Computed values

Within r2SCAN + transition-state theory with r2SCAN vibrations, the Mo vacancy on Si-terminated C11b MoSi2(101) (ideal cut, lowest-energy termination) (remark: this method missed its lab check on pure metals' adatoms; its lowest form is Si vacancy plus Si on Mo's site; a lower path may exist; may depend on the cell's size; may not be converged with the cell's size; uses lower magnetic states in which it wasn't relaxed; this ideal face wouldn't be stable in equilibrium; an unusually large prefactor, for which the harmonic approximation is untested) is found to have a log10 of the defect's own diffusion coefficient in cm²/s at 300 °C (across [010]) of -34.3, a log10 of the surface mass-transport diffusivity δD in cm³/s at 100 °C (across [010], stoichiometric crystal) of -67.9, a log10 of the surface mass-transport diffusivity δD in cm³/s at 300 °C (across [010], stoichiometric crystal) of -46.4 and a log10 of the surface mass-transport diffusivity δD in cm³/s at 400 °C (across [010], stoichiometric crystal) of -40.5.
Within r2SCAN + transition-state theory with r2SCAN vibrations, interstitial Ni in Ni2Si [Pnma] (remark: this method missed its lab check on diffusion in compounds) is found to have a log10 of the defect's own diffusion coefficient in cm²/s at 300 °C (along b) of -4.7.
the Nb vacancy on Nb/Si-terminated C40 NbSi2(11-20) (ideal cut, lowest-energy termination) was studied in r2SCAN + transition-state theory with r2SCAN vibrations (remark: this method missed its lab check on pure metals' adatoms; a lower path may exist; may not be converged with the cell's size; this ideal face wouldn't be stable in equilibrium), where its log10 of the defect's own diffusion coefficient in cm²/s at 300 °C (across [001]) equals -18.9, its log10 of the surface mass-transport diffusivity δD in cm³/s at 100 °C (across [001], stoichiometric crystal) equals -40.3, its log10 of the surface mass-transport diffusivity δD in cm³/s at 300 °C (across [001], stoichiometric crystal) equals -28.7 and its log10 of the surface mass-transport diffusivity δD in cm³/s at 400 °C (across [001], stoichiometric crystal) equals -25.5.